Simulation summary

Within r2SCAN, without spin-orbit coupling, over all directions, Mg8Zn3GaSe12 (Cm, monoclinic) is found to have an average electron effective mass of 0.48 m_0.
Within DFT-r2SCAN, Pb3Al4O9 (Cmm2, orthorhombic) is found to have an average electron effective mass of 0.42 m_0.
MgZnO2 (Cmmm) was studied in r2SCAN+rVV10, where its average electron effective mass equals 0.32 m_0.
Dy3CdO2(BH4)2Br4F (P3, trigonal) was studied in r2SCAN+rVV10, without spin-orbit coupling, over all directions, where its average electron effective mass equals 0.61 m_0.
Ga4Ge3O12 (P2/m, monoclinic) was studied in HSE06 with spin-orbit coupling where it matters, over all directions, where its average electron effective mass equals 0.29 m_0.
Within DFT-r2SCAN, Pb3O4 (P42/mbc) is found to have an average electron effective mass of 0.41 m_0.
Within r2SCAN, without spin-orbit coupling, over all directions, Na2BeSiSe4 (Pc, monoclinic) is found to have an average electron effective mass of 1.61 m_0.
Within r2SCAN+rVV10, GaAlO3 (Pna21) is found to have an average electron effective mass of 0.34 m_0.
Mg4Sb2O9 (P-3c1, trigonal) (carriers: electrons) was studied in HSE06 with spin-orbit coupling where it matters, over all directions, where its average electron effective mass equals 0.37 m_0.
Within r2SCAN+rVV10, NaDyO2 (Fd-3m, cubic) is found to have an average electron effective mass of 0.70 m_0.
BaGeSiO5 (P21/m) (carriers: electrons) was studied in HSE06 with spin-orbit coupling where it matters, over all directions, where its average electron effective mass equals 0.52 m_0.
Within HSE06 with spin-orbit coupling where it matters, over all directions, RbAl7O2N6 (I-4m2, tetragonal) (carriers: electrons) is found to have an average electron effective mass of 0.52 m_0.
Within HSE06 with spin-orbit coupling where it matters, over all directions, Sr15SnW8O40 (P1, triclinic) (carriers: both) is found to have an average electron effective mass of 2.83 m_0.
pyrochlore Y2Ge2O7 (Fd-3m, cubic) was studied in r2SCAN, without spin-orbit coupling, over all directions, where its average electron effective mass equals 0.35 m_0.
CsKAgNbS4 (C2/c, monoclinic) was studied in r2SCAN, without spin-orbit coupling, over all directions, where its average electron effective mass equals 3.79 m_0.
NaCuAl2S4 (Pc) was studied in r2SCAN, without spin-orbit coupling, over all directions, where its average electron effective mass equals 0.29 m_0.
4H-SiC (P63mc, hexagonal) was studied in r2SCAN+rVV10, where its average electron effective mass equals 0.36 m_0. Experiment gives it an electron mass of 0.36 m_e (4H, 300 K).
Within r2SCAN, without spin-orbit coupling, over all directions, Sr3C4Te (C2/m, monoclinic) is found to have an average electron effective mass of 0.49 m_0.
Ag31SbO16N16S8 (P1, triclinic) was studied in r2SCAN, without spin-orbit coupling, over all directions, where its average electron effective mass equals 1.00 m_0.
BaCaHfO4 (Pnma, orthorhombic) was studied in DFT-r2SCAN, where its average electron effective mass equals 0.59 m_0.
Within HSE06 with spin-orbit coupling where it matters, over all directions, PbAs2O6 (P21/m, monoclinic) is found to have an average electron effective mass of 0.67 m_0.
Within r2SCAN+rVV10, without spin-orbit coupling, over all directions, Dy3CdO2(BH4)2Br3F2 (P3) is found to have an average electron effective mass of 0.65 m_0.
ordered Ge0.875Si0.125O2 (Cmmm, orthorhombic) was studied in r2SCAN+rVV10, where its average electron effective mass equals 0.30 m_0.
BeGeTeO6 (P42nm, tetragonal) was studied in r2SCAN+rVV10, where its average electron effective mass equals 0.37 m_0.
tetragonal SrC2 was studied in r2SCAN, without spin-orbit coupling, over all directions, where its average electron effective mass equals 0.48 m_0.
NaPtAsS2 (Pca21, orthorhombic) was studied in r2SCAN, over all directions, where its average electron effective mass equals 0.46 m_0.
Within HSE06 with spin-orbit coupling where it matters, over all directions, Zn4Ta2O9 (P-3c1) (carriers: electrons) is found to have an average electron effective mass of 0.53 m_0.
CaNdAlO4 (Pnma, orthorhombic) was studied in HSE06 with spin-orbit coupling where it matters, over all directions (remark: without spin-orbit coupling), where its average electron effective mass equals 0.53 m_0.
ordered Mg0.5Zn0.5S (I-42d, tetragonal) was studied in r2SCAN, without spin-orbit coupling, over all directions, where its average electron effective mass equals 0.25 m_0.
In2(CN2)3 (R-3c, rhombohedral) was studied in DFT-r2SCAN, where its average electron effective mass equals 0.79 m_0.
CaO (Cmcm, orthorhombic) was studied in r2SCAN, without spin-orbit coupling, over all directions, where its average electron effective mass equals 0.57 m_0. Experiment gives CaO (phase not stated) an electron mass of 0.68 m_e (700 to 800 K, polaron, Hall mobility).
Within DFT-r2SCAN, Pb2SnO4 (P42/mbc, tetragonal) is found to have an average electron effective mass of 0.35 m_0.